Computed values

beta-trisilicon tetranitride (space group P63/m), Mg–vacancy complex (Mg_Si–V_N), charge 0, spin 1/2, on the N site with 3 Si at a mean 1.73 Å, about Cs symmetry, nucleus: Mg with 3 N at 1.93 to 1.94 Å, part of the defect, 3.2 Å from the atom with the most spin | r2SCAN on HSE06 geometries (remark: this charge is never the stable one) | quadrupole coupling eQVzz/h of ²⁵Mg: 22.8 MHz | net spin on the atom (in its Voronoi cell): 0.113 electrons
Hf-doped rutile TiO2 (2 Hf replacing Ti in 8 formula units), one SQS supercell relaxed to zero stress, P1 symmetry | r2SCAN+rVV10 (remark: not checked against measurements) | effective coordination number of Hf: 6 | largest displacement of Hf from its ideal site: 0.03 Å | largest displacement of O from its ideal site: 0.12 Å
ferroelectric lithium metatantalate (space group R3c), As at an interstitial site | HSE06 (remark: a lower state may be missing; this method missed its lab check) | highest stable charge: 5 e | lowest stable charge: -3 e
the reaction Ru(EtCp)(dmpd)* → Ru(cyclo[C(CHCH3)CHCHCHCH])(dmpd)* + H* on Ru(0001) precovered with 1.3 dmpd per nm², 1.59 nm² cell, dmpd: 2,4-dimethylpentadienyl | harmonic transition-state theory on r2SCAN+rVV10//rev-vdW-DF2 (remark: the same calculation in rev-vdW-DF2 missed its lab check on clean surfaces' barriers; any barrier to entering the layer is left out; may be too fast, as any rise to the separated fragments isn't counted) | log10 of the reaction probability per collision from the gas (300 °C, if the layer doesn't block it): 0.0
Sn-doped rutile TiO2 (1 Sn replacing Ti in 8 formula units), coherent (101) epitaxy on SnO2, film symmetry P1, undistorted rutile basis, one domain at 0 K with the strain frozen | PBEsol (remark: the same calculation in r2SCAN+rVV10 missed its lab check; for one orientation of the dopants; the cell is polar, so this may be a frozen ferroelectric's response; undoped rutile TiO2 comes out much too soft) | permittivity between fields of ±1 MV/cm (normal to the film): 104 | polarization induced by 1 MV/cm (normal to the film, in the stiffer sense): 9.04 μC/cm² | energy density stored at 1 MV/cm (normal to the film, in the stiffer sense): 4.49 J/cm³
P-substituted 3C-SiC (F-43m) at a doping level of 1.5×10²¹ atoms/cm³ (3.12% of Si lattice positions), neutral dopants arranged periodically, fixed undoped r2SCAN cell, without spin-orbit interaction | LAK on r2SCAN geometries (remark: not checked against measurements) | Fermi level above the conduction band edge (undoped host with as many electrons in jellium): 0.631 eV
clean tungsten (110) surface, (cyclopentadienyl)tris(dimethylamido)hafnium adsorbed on a full inhibitor layer of iodoethane (bound by EtI → C2H4* + I* + ½ H2; 2.7 per nm²), less one molecule per cell,, 1.48 nm² supercell | r2SCAN+rVV10 (remark: the inhibitors move aside, over an unknown barrier; the reference layer relaxed to a lower form) | shortest distance from the molecule's C to the surface's W: 2.29 Å | height of the precursor's Hf above the undisturbed layer's top heavy atom: 2.5 Å | net Bader charge of the adsorbed molecule: -0.53 e
freestanding HfO2 membrane with (111) faces and 5 cation layers, derived from the monoclinic P21/c polymorph, 2 × (O → 2 F) per face per cell, cell area 49 Å² | one-shot HSE06 on r2SCAN+rVV10 orbitals and geometries (remark: not checked against measurements) | surface energy (mean of both faces, relative to the crystal and free HF and H2O at 0 K): 0.04 J/m2 | energy relative to the bulk monoclinic (P21/c) phase and free HF and H2O at 0 K: 11.0 meV per cation | energy change from the bare film (per O replaced by 2 F, taking up HF and giving off H2O, negative if favorable): -1.993 eV | change in ionisation energy from the bare film (from the bulk band edge, mean of both faces): 1.18 eV
a-GaZnO (Ga:Zn = 1:2), O atom (bonded to 1 Ga and 2 Zn at 1.86 to 2.00 Å), non-defective cell, melt-quench realization 2 | r²SCAN (remark: such values missed their lab check; a learned potential made the glass; the sign means little, as η is near 1) | quadrupole coupling C_Q of ¹⁷O: 4.58 MHz | field-gradient asymmetry η: 0.90
C15 TaV2 (space group Fd-3m), r2SCAN structure | PBEsol | product ρλ of resistivity and mean free path (constant mean free path): 9.02 ×10⁻¹⁶ Ω m²
wurtzite AlN (space group P63mc), P on Al's site, charge -2, P relaxed off the site, no free-carrier scattering, 1e20 defects/cm³, averaged over directions | r2SCAN + T-matrix and Boltzmann transport (remark: this method missed its lab check on dopants that give free carriers; the defect's scattering is probably a little low) | lattice thermal conductivity at 300 K (with only the defect's force-constant change): 98.1 W/(m K)
an isolated pair of neutral Ga and In atoms, lowest electronic state found, relative to the separate atoms | scalar-relativistic MP2 (remark: not checked against measurements) | interaction energy (1.4 Å apart): 27.25 eV | interaction energy (1.5 Å apart): 17.43 eV | interaction energy (1.6 Å apart): 11.06 eV | interaction energy (1.8 Å apart): 3.920 eV | interaction energy (2 Å apart): 0.737 eV | interaction energy (2.2 Å apart): -0.634 eV
O-vacancy defect near the Al2O3–4H-SiC(0001) interface, 0.8 Å into the amorphous Al2O3 from interface 1, the Si face, (0001), of 4H-SiC against Al2O3, at a site bonded to 1 Al + 1 Si, Fermi level at the VBM of 4H-SiC, against O2 molecules | r²SCAN (remark: one site in one model; not checked against measurements) | formation energy (charge +1): 5.09 eV
the gas-phase reaction CoCl2 + SiH4 → CoHCl + SiH3Cl | CCSD(T)//PBE0-D3(BJ) (remark: not checked against measurements; oxidative addition wasn't searched) | activation enthalpy at 298 K (one step, from separated reactants): 76.4 kJ/mol
an isolated pair of neutral Ru and Rh atoms, lowest electronic state found | scalar-relativistic r2SCAN | highest occupied orbital energy (1.3 Å apart): -3.78 eV | highest occupied orbital energy (1.4 Å apart): -3.83 eV | highest occupied orbital energy (1.5 Å apart): -3.88 eV | highest occupied orbital energy (1.6 Å apart): -3.34 eV | highest occupied orbital energy (1.8 Å apart): -4.40 eV | highest occupied orbital energy (2 Å apart): -4.75 eV
Si(100)-(2×1):H with one H per dimer atom, reaction Si-H* + Mo(PhEt)2 → Si-Mo(PhEt)(PhEt·H)* (Mo(PhEt)2 = bis(ethylbenzene)molybdenum), A = 1.18 nm², P = 10 Pa | transition-state theory on HSE06-D3(BJ)//r2SCAN+rVV10 (remark: r2SCAN+rVV10 missed its lab check on sticking probabilities; a lower path may exist; an electron probably moves on adsorption; crowded by its periodic images; the saddle may be that of another motion) | Arrhenius activation energy of the reaction from the adsorbed state (250 °C): 1.47 eV | log10 of the rate constant of the reaction from the adsorbed state in s⁻¹ (250 °C): -1.9
4H-carborundum, As–N complex (As_Si–N_C), 4H polytype, charge +1, spin 1/2, on the hexagonal site of C and the quasi-cubic site of Si, about Cs symmetry, nucleus: Si with 4 C at 1.88 Å, 3.03 Å from the atom with the most spin | PBEsol on HSE06 geometries | net spin on the atom (in its Voronoi cell): 0.023 electrons
reaction AlH(Me-amd)* → AlH* + Me-amd* on Al-terminated RuAl(100), Me-amd: N,N'-dimethylacetamidinate | r2SCAN+rVV10//rev-vdW-DF2 (remark: this method puts whole depositions too far uphill) | reaction energy (each species adsorbed separately): 0.07 eV
single gas-phase pair of neutral Zn and Mo atoms, lowest-lying state found, central collision (b = 0), energy in the centre-of-mass frame | scalar-relativistic CCSD(T) (remark: not checked against measurements) | distance of closest approach (at 1000 eV): 0.609 Å | distance of closest approach (at 3000 eV): 0.4328 Å
P42/nmc-phase ZrO2 with 1.56% O-site vacancies left uncompensated, epitaxially matched to polar-phase (111) at +2% in-plane biaxial strain, oriented to minimize its own energy, Zr32O63 cell | PBEsol (remark: not checked against measurements) | shortest edge of the pseudocubic cell: 5.102 Å | middle edge of the pseudocubic cell: 5.102 Å | longest edge of the pseudocubic cell: 5.220 Å
SiCl4 adsorbed on the clean, buckled-dimer Ge(100)-p(2×2) surface, coverage 0.78 per nm², reacted: split into SiCl3 (on Ge) and Cl (on Ge), 1 Si-Cl bond opened | r2SCAN+rVV10 (remark: this method missed its lab check; other products may be lower) | reactive adsorption energy from the gas (negative if exothermic): -1.75 eV
methylated amorphous SiO2 with 2.8 Si-CH3/nm² and 1.4 OH/nm² (model of SiOCH), reaction [C4H10O3Si]H* + RuO4 → [C4H10O3Si]RuO3(OH)* at a full inhibitor layer of butyltrihydroxysilane (bound by Si(nBu)(OH)3 → SiC4H11O3* + H*; 2.8 per nm²), less one molecule per cell,, 1.45 nm² supercell | rev-vdW-DF2//r2SCAN+rVV10 (remark: not checked against measurements; one patch of a glass that a learned potential made; the slab may have a lower form) | reaction energy (from the separated reactants to the adsorbed products): 0.39 eV
Al8Mo3 (space group C2/m), Al-rich by 0.2 at.%, β = 101° | RPBE + dilute-defect thermodynamics (remark: the same calculation in r2SCAN missed its lab check on diffusion in compounds; a lower path may exist) | effective activation energy at 300 °C of diffusion by the Mo vacancy, formation plus migration (along a): 4.30 eV | effective activation energy at 300 °C of diffusion by the Al antisite-vacancy pair, formation plus migration (along a): 5.09 eV | effective activation energy at 300 °C of diffusion by the Mo antisite-vacancy pair, formation plus migration (along a): 7.03 eV | effective activation energy at 300 °C of diffusion by the divacancy, formation plus migration (along a): 5.42 eV | effective activation energy at 300 °C of diffusion by the Mo interstitial, formation plus migration (along a): 7.20 eV
adsorbate-free Cu(111), C atom (bonded to 2 F and C, and to Cu of the surface; one of 2 alike) of intact adsorbed C2F4, adsorbate coverage of 1.14 per nm² | r2SCAN+rVV10 | shortest bond length C-F: 1.35 Å | longest bond length C-F: 1.42 Å | bond length C-C: 1.53 Å | bond length C-Cu (to the surface): 1.98 Å | height above the adsorbate-free surface's top heavy atom: 1.9 Å